Computed values

formula & space group & functional & remark & maximum zone-center phonon frequency (no LO-TO splitting) [cm-1] \\
\hline
Ti$_2$FeIr$_2$CuGa$_2$ & #115 & MACE-MPA-0 (machine-learned potential) & without LO-TO splitting & 254 \\